Calculated properties

At the GGA-PBEsol level, HgNb<sub>2</sub> [P6<sub>3</sub>/mmc] shows a heat of formation of 0.17 eV/atom.
According to WC, NaLaHf2O6 [P4/mmm] (remark: doubtful: it includes the strain energy of another functional's geometry) has a heat of formation of -3.38 eV/atom.
At the revPBE level, tantalum(IV) sulfide [Pnnm] shows a heat of formation of -0.87 eV/atom. Measurements on TaS2 (hexagonal) find a formation enthalpy of -354 kJ/mol (298 K).
At the GGA-PBE level, TiIrAl [P3m1] shows a heat of formation of -0.43 eV/atom.
At the GGA-PBEsol level, barium calcium tungstate [I4/m] shows a heat of formation of -2.93 eV/atom.
At the PBE+U level, Eu<sub>6</sub>O<sub>4</sub>Cl<sub>3</sub>Br [Pmn2<sub>1</sub>] shows a heat of formation of -2.86 eV/atom.
According to GGA-PBE, LiCa<sub>2</sub>GaO<sub>4</sub> [P4/mmm] has a heat of formation of -2.07 eV/atom.
At the MACE-MPA-0 (machine-learned potential) level, ordered Hf<sub>0.75</sub>Zr<sub>0.25</sub>O<sub>2</sub> [P1] shows a heat of formation of -3.66 eV/atom.
According to revTPSS, ordered Pd<sub>2</sub>Ge<sub>0.75</sub>Si<sub>0.25</sub> [Pmm2] (remark: doubtful: it includes the strain energy of another functional's geometry) has a heat of formation of -0.51 eV/atom.
According to MACE-MPA-0+D3(BJ) (machine-learned potential), BiTaC<sub>2</sub> [R3m] (remark: doubtful: it relaxed to a cell whose proportions differ from the given one's by over 8%) has a heat of formation of 0.69 eV/atom.
According to r2SCAN meta-GGA, 4H-silicon carbide (relaxed from P63mc polymorph 2) has a heat of formation of -0.35 eV/atom. In experiments on SiC (P63mc), the formation enthalpy is -66.6 kJ/mol (4H).
At the GGA-PBE level, Ga<sub>3</sub>Al<sub>2</sub>As<sub>2</sub>Sb<sub>3</sub> [Imm2] (remark: doubtful: it includes the strain energy of another functional's geometry) shows a heat of formation of -0.22 eV/atom.